{"compound": "melt-quenched amorphous germanium-antimony-selenium (40 at.% Ge, 11 at.% Sb and 49 at.% Se)", "method": "r2SCAN with HSE06's shift", "remark": "a learned potential made the glass; this method failed a lab check: Tauc gap, between like materials", "calculated optical band gap E_g from the Tauc plot [eV]": 0.887}
{"compound": "amorphous iron-tantalum-boron (65 at.% Fe, 19 at.% Ta and 16 at.% B)", "method": "DFT (r2SCAN)", "remark": "a learned potential made the glass", "mass density [g/cc]": 10.11, "⟨CN⟩": 12.2, "average bond length [angstrom]": 2.575, "energy of formation [eV atom⁻¹]": 0.0363}
{"compound": "melt-quenched amorphous silicon-tellurium-selenium (48 at.% Si, 23 at.% Te and 29 at.% Se)", "method": "DFT (r2SCAN)", "remark": "a learned potential made the glass", "ε_s": 8.56}
{"compound": "amorphous Nb77Al23 oxide", "method": "r2SCAN+rVV10", "remark": "a learned potential made the glass", "mass density [g/cc]": 4.061, "Young's modulus [GPa]": 75.6, "mean cationic coordination number ⟨CN⟩": 5.26, "average bond length [angstrom]": 1.919, "energy of formation [eV atom⁻¹]": -2.90}
{"compound": "melt-quenched amorphous Ga-Sn-In-Zn-O (cation ratio Ga:Sn:In:Zn = 49:27:17:7)", "method": "r2SCAN with HSE06's shift", "remark": "a learned potential made the glass", "refractive index n at λ = 633 nm": 1.999}
{"compound": "amorphous Ti40Hf35Al25 oxide", "method": "r2SCAN+rVV10", "remark": "a learned potential made the glass", "mass density [g/cc]": 5.794, "Young's modulus [GPa]": 133, "mean cationic coordination number ⟨CN⟩": 5.61, "average bond length [angstrom]": 1.976, "energy of formation [eV atom⁻¹]": -3.43}
{"compound": "melt-quenched amorphous germanium-arsenic-tellurium-selenium (17 at.% Ge, 6 at.% As, 20 at.% Te and 57 at.% Se)", "method": "DFT (r2SCAN)", "remark": "a learned potential made the glass", "ε_s": 11.4}
{"compound": "melt-quenched amorphous Si0.506C0.494:H (17 at.% H, 1.916 g/cm3)", "method": "DFT (r2SCAN)", "remark": "a learned potential made the glass", "ε_s": 7.18}
{"compound": "amorphous Fe48P25Co22Si5", "method": "DFT (r2SCAN)", "remark": "a learned potential made the glass", "mass density [g/cc]": 7.091, "⟨CN⟩": 11.7, "average bond length [angstrom]": 2.516, "energy of formation [eV atom⁻¹]": -0.188}
{"compound": "melt-quenched amorphous Ta-Ti-Si-O (cation ratio Ta:Ti:Si = 51:40:9)", "method": "DFT (r2SCAN)", "remark": "a learned potential made the glass", "ε_s": 17.3}
{"compound": "melt-quenched amorphous Hf-Nb-Y-Zr-O (cation ratio Hf:Nb:Y:Zr = 31:27:22:20)", "method": "r2SCAN+rVV10", "remark": "a learned potential made the glass", "mass density [g/cc]": 6.402, "Young's modulus [GPa]": 122, "mean cationic coordination number ⟨CN⟩": 6.40, "average bond length [angstrom]": 2.134, "energy of formation [eV atom⁻¹]": -3.50}
{"compound": "melt-quenched amorphous Hf-Zr-Y-O (cation ratio Hf:Zr:Y = 50:29:21)", "method": "r2SCAN with HSE06's shift", "remark": "a learned potential made the glass", "calculated optical band gap E_g from the Tauc plot [eV]": 5.33, "refractive index n at λ = 633 nm": 2.098}
{"compound": "amorphous In64Si24Ga12 oxide", "method": "DFT (r2SCAN)", "remark": "a learned potential made the glass", "ε_s": 12.8}
{"compound": "amorphous In93Zn7 oxide", "method": "r2SCAN with HSE06's shift", "remark": "a learned potential made the glass", "refractive index n at λ = 633 nm": 2.160}
{"compound": "melt-quenched amorphous Si-Ca-O (cation ratio Si:Ca = 75:25)", "method": "r2SCAN+rVV10", "remark": "a learned potential made the glass", "mass density [g/cc]": 2.552, "Young's modulus [GPa]": 71.4, "mean cationic coordination number ⟨CN⟩": 4.45, "average bond length [angstrom]": 1.872, "energy of formation [eV atom⁻¹]": -3.07}
{"compound": "amorphous W62Zn38", "method": "DFT (r2SCAN)", "remark": "a learned potential made the glass", "mass density [g/cc]": 14.89, "⟨CN⟩": 12.4, "average bond length [angstrom]": 2.802, "energy of formation [eV atom⁻¹]": 0.384}